{"compound": "MgHgO2", "space_group": "R-3m", "method": "DFT (LDA)", "computed smallest direct gap [eV]": 2.272}
{"compound": "rhombohedral cadmium cyanamide (CdCN2)", "space_group": "R-3m, No. 166", "method": "DFT (r2SCAN)", "mean lattice thermal conductivity at 300 K [W/(m K)]": 7.360, "lattice thermal conductivity along the c axis at 300 K [W/(m K)]": 9.232, "mean lattice thermal conductivity at 300 K with a single isotope of each element [W/(m K)]": 7.428}